DFT results

Lu2Ti6O15 (Cmmm) was studied in HSE06, where its volume equals 11.5 Å³/atom.

Within r2SCAN+rVV10, ScTe₂ (P3̄m1, No. 164) is found to have a net moment of 0.00 μB/atom.

Within r2SCAN, Na4Mg4RhBi3 (C2/m) is found to have a shear modulus of 15 GPa and a Young's modulus of 38 GPa.

YHfTaO₆ (P2₁2₁2₁, No. 19) was studied in HSE06, where its electronic permittivity equals 4.19, its lowest optical vibration at Γ equals 57 cm⁻¹ and its highest vibration at Γ, with the longitudinal shift equals 866 cm⁻¹.

CsK₆Lu₇Hf₅O₂₄ (P1, No. 1) was studied in r2SCAN, where its net moment equals 0.00 μB/atom.

aluminum vanadate (AlVO₄) (I4̄, No. 82) was studied in r2SCAN+U, where its bulk modulus equals 8 GPa.

Fe2TaGa (Fm-3m) was studied in r2SCAN+rVV10, where its net moment equals 0.00 μB/atom.

Within r2SCAN+rVV10, Tl₂CuVSe₄ (C2, No. 5) is found to have a theoretical band gap of 0.73 eV.